First-principles data

| compound | theory | remark | ideal work of separation (unrelaxed) [J/m2] | out-of-plane spacing between the 2D layer and the electrode [Å] | work function Φ of the contact [eV] | sheet-induced vacuum level shift [eV] |
|---|---|---|---|---|---|---|
| ML α-In2Se3 (tetrahedral In down) contacted by ZrSiS | r2SCAN+rVV10 | - | 0.291 | 3.11 | 4.83 | 1.26 |
| ML WSi2N4 contacted by NiTe2 | r2SCAN+rVV10 | - | 0.286 | 3.55 | 4.67 | -0.234 |
| monolayer PtS2 on NiSi2(110) | r2SCAN+rVV10 | - | 0.513 | 2.60 | 4.82 | 0.343 |
| ML MoSSe (Se side down) contacted by TiN (100) | r2SCAN+rVV10 | - | 0.627 | 3.08 | 2.86 | 1.78 |
| ML SnS2 contacted by V (100) | r2SCAN+rVV10 | the sheet didn't stay whole | 9.13 | 1.12 | 3.88 | 1.88 |
| ML InSe contacted by TaS2 | r2SCAN+rVV10 | - | 0.250 | 3.32 | 6.14 | -0.301 |
| ML TiS3 contacted by Bi (0001) | r2SCAN+rVV10 | - | 0.334 | 3.19 | 4.31 | 0.692 |
| ML MoS2 contacted by Ti (10-11) | r2SCAN+rVV10 | the sheet didn't stay whole | 3.55 | 1.63 | 4.20 | 0.825 |
| monolayer GaTe on NbS2 | r2SCAN+rVV10 | - | 0.292 | 3.39 | 6.29 | -1.07 |
| ML SnSe contacted by Sb (0001) | r2SCAN+rVV10 | - | 0.364 | 3.19 | 4.16 | -0.0114 |
| ML MoSSe (S side down) contacted by Sb (0001) | r2SCAN+rVV10 | - | 0.265 | 3.38 | 4.21 | -0.351 |
| ML GaS contacted by NbSe2 | r2SCAN+rVV10 | - | 0.259 | 3.34 | 5.79 | -0.233 |